{"formula": "HfO2(210) [Pca21]/Zn2PN3(100) [Cmc21] heterostructure", "xc": "r2SCAN+rVV10 with HSE06 band edges", "valence band offset ΔE_v (positive if lower in Zn2PN3) [eV]": -1.60, "conduction band offset ΔE_c (positive if lower in Zn2PN3) [eV]": 0.23}